the aqueous cleavage of the Si-H bond of SiH(OH)2-H by water (3 further explicit waters, in pure water, associative path) was studied in DLPNO-CCSD(T)/CBS//B3LYP-D4 plus ωB97M-V/SMD solvation (remark: this method missed its lab check), where its Gibbs energy of activation at 25 °C taken as the largest increase from the reactants or any preceding minimum equals 111.7 kJ mol⁻¹ and its log10 k (Eyring, per bond, k in s⁻¹, 25 °C, pure water) equals -6.8. Within rev-vdW-DF2//r²SCAN+rVV10, the reaction GeCl3* + H* → GeCl2* + HCl(g) (elimination from an adsorbed fragment; the group's Cl leaves with the other site's H) at neighbouring atoms of two dimers in one row (Ge-GeCl3 and Ge-H) on otherwise H-covered Ge(001)-2×1 (2.56 nm² cell) (remark: not checked against measurements; the path's product lies well above the lowest) is found to have a ΔE_rxn (separated products) of 1.91 eV, a ΔE_rxn (adsorbed products, before desorption) of 1.71 eV and an energy required to desorb the gaseous product of 0.19 eV. Within HSE06, interstitial Si in Ga3AlP4 (space group P-43m) (an ordered alloy) (remark: a lower state may be missing; the guest may have taken a host atom's site; a charge may not be stable; this method missed its lab check) is found to have a (0/2-) defect level above the top of the valence band of 2.01 eV and a (0/2-) defect level below the bottom of the conduction band of 0.28 eV. A substitutional nitrogen atom paired with a substitutional tin atom in Si-I (net magnetization 1 μB (q = 0), 0 μB (q = -1)) was studied in DD-r²SCAN (remark: from an extrapolated curve; such barriers missed their lab check, and real ones can be far lower), where its classical h⁺ capture barrier (CCD curve crossing, q_initial = -1) equals 0.42 eV. Ir on Si's site in 3C-SiC (space group F-43m) (net spin 0 μB at charge +1 and 1 μB at charge 0) was studied in r²SCAN (remark: such energies were too low in their lab check), where its vertical photoionisation energy for electron release from charge state 0 equals 0.46 eV and its vertical PL energy, valence band hole captured by the defect at q = 0 equals 1.26 eV. Within CCSD(T)//ωB97X-D3(BJ), the gas-phase dissociation AlMe2(CH2tBu) → AlMe2 + CH2tBu (remark: not checked against measurements) is found to have a bond dissociation energy at 0 K of 3.42 eV. CoCp2 adsorbed on bare hexagonal La2O3(0001) (molecular adsorption, coverage 0.83 nm⁻²) was studied in r²SCAN+rVV10, where its E_def,surf equals 0.26 eV, its adsorbate strain energy (distortion/interaction analysis) equals 0.01 eV, its interaction energy of the deformed adsorbate and surface equals -1.05 eV and its E_ads,nl (nonlocal dispersion part of the adsorption energy) equals -0.45 eV. a 6-cation-layer (0001) free-standing slab of La2O3 in the hexagonal P-3m1 phase (1 yttrium in place of lanthanum per 53 Å² cell, second cation layer, clean surfaces, 2×2, Miller indices from a 3.9×3.9×6.1 Å cell) was studied in r²SCAN+rVV10 (remark: not checked against measurements), where its solution energy (taking up bixbyite Y2O3 and giving off hexagonal La2O3) equals 0.230 eV per Y and its Δ(E_vac,near − E_vac,far) on doping (faces near to and far from the dopants) equals 0.02 eV.